Within DFT (PBEsol), CoAgCu2Al6 (P3m1) is found to have a minimum optical phonon frequency ω_min at the Γ point (imaginary modes negative) of 82.29 cm-1.